Computed values

r²SCAN+rVV10 predicts that Sc-doped, O-deficient tetragonal Hf0.5Zr0.5O2 (P42/nmc) with Sc on 12.5% of cation sites and compensating vacancies on 3.12% of O sites (epitaxially strained to the (111) plane of the polar phase at -2% biaxial strain, in its own lowest-energy orientation, single Hf14Zr14Sc4O62 SQS) has a mean Born dynamical charge of Sc of 3.89 e, a mean Born dynamical charge of Hf of 5.25 e, a mean Born dynamical charge of Zr of 5.36 e and a mean Born dynamical charge of O of -2.65 e.
r²SCAN+rVV10 gives monoclinic ZrO2, space group P21/c, doped with scandium (18.8% of cation sites) and containing 4.69% compensating oxygen vacancies (zero stress, one Zr26Sc6O61 special quasirandom structure (SQS)) a mean Born dynamical charge of Sc of 3.91 e, a mean Born dynamical charge of Zr of 5.18 e and a mean Born dynamical charge of O of -2.59 e.
r²SCAN+rVV10 gives the polar Pca2₁ phase of ZrO2 with 3.12 cat.% Sc and 3.12 cat.% Ta (zero stress, one Zr30ScTaO64 special quasirandom structure (SQS)) a mean Born dynamical charge of Sc of 4.09 e, a mean Born dynamical charge of Zr of 5.38 e, a mean Born dynamical charge of Ta of 6.32 e and a mean Born dynamical charge of O of -2.68 e.
r²SCAN+rVV10 gives monoclinic HfO2, space group P21/c, doped with scandium (6.25% of cation sites) and containing 1.56% compensating oxygen vacancies (epitaxially strained to the (001) plane of the polar phase at -1% biaxial strain, in its own lowest-energy orientation, single Hf30Sc2O63 SQS) a mean Born dynamical charge of Sc of 3.88 e, a mean Born dynamical charge of Hf of 5.11 e and a mean Born dynamical charge of O of -2.56 e.
r²SCAN+rVV10 gives the polar Pca2₁ phase of Hf0.5Zr0.5O2 with 6.25 cat.% Sc and 6.25 cat.% Ta (zero stress, one Hf14Zr14Sc2Ta2O64 special quasirandom structure (SQS)) a mean Born dynamical charge of Sc of 4.03 e, a mean Born dynamical charge of Hf of 5.26 e, a mean Born dynamical charge of Zr of 5.34 e, a mean Born dynamical charge of Ta of 6.23 e and a mean Born dynamical charge of O of -2.64 e.
r²SCAN+rVV10 predicts that the polar Pca2₁ phase of HfO2 with 3.12 cat.% Sc and 3.12 cat.% Ta (zero stress, one Hf30ScTaO64 special quasirandom structure (SQS)) has a mean Born dynamical charge of Sc of 4.03 e, a mean Born dynamical charge of Hf of 5.21 e, a mean Born dynamical charge of Ta of 6.21 e and a mean Born dynamical charge of O of -2.60 e.
r²SCAN+rVV10 gives HfO2 with the monoclinic P21/c structure and dual cation substitution by Sc (12.5%) and Ta (12.5%) (zero stress, one Hf24Sc4Ta4O64 special quasirandom structure (SQS)) a mean Born dynamical charge of Sc of 3.95 e, a mean Born dynamical charge of Hf of 5.17 e, a mean Born dynamical charge of Ta of 6.19 e and a mean Born dynamical charge of O of -2.57 e.